Calculated properties

B4 zinc oxide, (Va$_\text{Zn}$–Cu$_\text{Zn}$) defect complex, charge -2, spin 1/2, about Cs symmetry, nucleus: Zn with 4 O at 1.88 to 2.01 Å, 3.16 Å from the atom with the most spin, mean of 2 alike / PBEsol on HSE06 geometries / zinc-67 nuclear quadrupole coupling constant (NQCC) -15.3 MHz / local spin population from Voronoi analysis 0.005 electrons